DFT results

O vacancy with added H near the amorphous Al$_{2}$O$_{3}$/amorphous InGa$_{3}$Zn$_{2}$O$_{8}$ interface, at a depth of 4.9 Å in amorphous InGa$_{3}$Zn$_{2}$O$_{8}$ from interface 1 / HSE06 (remark: one site in one model; not checked against measurements) / E$_{b}$ (positive if bound) vs. interstitial H 5.5 Å into amorphous InGa$_{3}$Zn$_{2}$O$_{8}$, E$_{F}$ at the conduction band minimum of amorphous InGa$_{3}$Zn$_{2}$O$_{8}$: -0.17 eV